DFT results

We ran DFT-HSE06 on a Ge atom occupying an Al lattice site in titanite-type CaAlTaO5 (1 in 4) and found that its calculated maximum gap around the Fermi energy is 4.956 eV, its calculated HOMO-LUMO energy gap ΔE_HL is 0.000 eV, its cell spin magnetic moment is 0.999 μB and its maximum site-projected spin moment is 0.252 μB.
When wolframite-type indium vanadate is calculated with DFT-HSE06, the calculated maximum gap around the Fermi energy is 3.038 eV and the calculated HOMO-LUMO energy gap ΔE_HL is 3.038 eV.
When a Cl atom occupying a Br lattice site in Rb2PtBr2I4 (space group #139) (1 in 8) is calculated with DFT-HSE06, the calculated maximum gap around the Fermi energy is 1.226 eV and the calculated HOMO-LUMO energy gap ΔE_HL is 1.226 eV.
We ran HSEsol on a Sb atom occupying a Se lattice site (4-fold site) in RbAgSe3 (space group #15) (1 in 18) and found that its calculated maximum gap around the Fermi energy is 1.029 eV, its calculated HOMO-LUMO energy gap ΔE_HL is 1.029 eV, its cell spin magnetic moment is 1 μB and its maximum site-projected spin moment is 0.456 μB.
We ran r2SCANh on a neutral missing Cr atom (site 2 of 2) in Cr3Mn3O8 (space group #12) (28-atom cell) (remark: not the ground state; doubtful) and found that its calculated maximum gap around the Fermi energy is 0.689 eV and its calculated HOMO-LUMO energy gap ΔE_HL is 0.689 eV.
We ran DFT (LDA) on KNa2ScBr6 (space group #146) and found that its calculated maximum gap around the Fermi energy is 3.254 eV and its calculated HOMO-LUMO energy gap ΔE_HL is 3.254 eV.
We ran EV93 on a neutral missing N atom (site 2 of 6) in Ga3Al4BN8 (space group #8) (48-atom cell) and found that its calculated maximum gap around the Fermi energy is 2.234 eV and its calculated HOMO-LUMO energy gap ΔE_HL is 0.459 eV.
We ran DD-RSH-CAM on a Ba atom occupying a Cs lattice site (6-fold site) in Cs3IrF6 (space group #12) (1 in 9) and found that its calculated maximum gap around the Fermi energy is 6.785 eV, its calculated HOMO-LUMO energy gap ΔE_HL is 6.785 eV, its cell spin magnetic moment is 1 μB and its maximum site-projected spin moment is 0.684 μB.